First-principles data

According to dielectric-dependent PBE0, amorphous Y2O3 on 4H-SiC (remark: a learned potential made the glass) has a calculated dielectric film band gap (Eg) of 5.46 eV.
At the r2SCAN+rVV10 level, a Cu2GeSe3 (010)/CaTiO3 (001) stack shows a work of separation W_sep of 0.902 J m⁻², a shortest interatomic distance across the interface of 1.84 Å and a dipole potential step across the interface of 1.21 eV.
At the r2SCAN+rVV10 level, a CaF2 (110)/CuAlS2 (110) stack shows a work of separation W_sep of 1.07 J m⁻², a shortest interatomic distance across the interface of 1.75 Å and a dipole potential step across the interface of -2.54 eV.
At the r2SCAN+rVV10 with HSE06 band edges level, Ti5Te4 (100)/ZnTe (110) (remark: this method failed a lab check: a barrier's change between two metals on one substrate) shows an n-type barrier height of 0.436 eV and a p-type barrier height of 1.60 eV.
At the r2SCAN+rVV10 level, an Ag (111)/Si2CN4 (100) stack shows a shortest interatomic distance across the interface of 2.30 Å and a dipole potential step across the interface of -0.773 eV.
At the r2SCAN+rVV10 with HSE06 band edges level, SrSnO3 (001) on a GaAs (110) substrate shows a valence band lineup (SrSnO3 measured from GaAs) of -3.58 eV and a conduction band lineup (SrSnO3 measured from GaAs) of -1.31 eV.
According to r2SCAN+rVV10 with HSE06 band edges, YScO3 (110) on a SnNb2O6 (100) substrate has a valence band lineup (YScO3 measured from SnNb2O6) of -1.48 eV and a conduction band lineup (YScO3 measured from SnNb2O6) of 2.34 eV.
At the r2SCAN level, B2 TiCo shows a mass density of 6.65 g/cm^3, an energy relative to competing phases of -78 meV/atom, a cohesion energy of 5.11 eV atom⁻¹ and a density of states at the Fermi energy of 0.58 per eV per atom.
According to r2SCAN+rVV10, Fm-3m Na2S(111) on R-3m KHoS2(0001) has a work of separation W_sep of 0.717 J m⁻², a shortest interatomic distance across the interface of 2.85 Å and a dipole potential step across the interface of 2.45 eV.
At the r2SCAN with HSE06 band edges level, the Tl/Si (111) metal-semiconductor junction shows an n-type barrier height of 0.739 eV and a p-type barrier height of 0.380 eV.
At the r2SCAN+rVV10 level, P63/mmc Ti3AlC2(0001) on F-43m GaN(111)A shows a shortest interatomic distance across the interface of 1.97 Å and a dipole potential step across the interface of -1.41 eV.
At the r2SCAN+rVV10 with HSE06 band edges level, BeTe (110) on a SiS2 (010) substrate, coincidence cell 3 shows a valence band lineup (BeTe measured from SiS2) of 1.45 eV and a conduction band lineup (BeTe measured from SiS2) of -0.0413 eV.
According to r2SCAN with HSE06 band edges, the Hf/GaP (001) metal-semiconductor junction (remark: this method failed a lab check: a barrier's change between two contacts on one III–V crystal; this method failed a lab check: a barrier's change between two nitrides or other such compounds on Si or Ge) has an n-type barrier height of 1.17 eV and a p-type barrier height of 1.06 eV.
According to HSE06+SOC, In0.625Al0.375P/Ge0.96875Sn0.03125 on GaAs(110) (remark: this method failed a lab check: barrier for electrons) has a conduction band lineup (Ge0.96875Sn0.03125 measured from In0.625Al0.375P) of -0.271 eV.
According to r2SCAN+rVV10 with HSE06 band edges, MgO (100) on a RbLuSe2 (0001) substrate has a valence band lineup (MgO measured from RbLuSe2) of -4.40 eV and a conduction band lineup (MgO measured from RbLuSe2) of -0.365 eV.
At the r2SCAN+rVV10 level, a Pd13Te3 (100)/KCl (100) stack (remark: this method failed a lab check: work of separation) shows a work of separation W_sep of 0.489 J m⁻².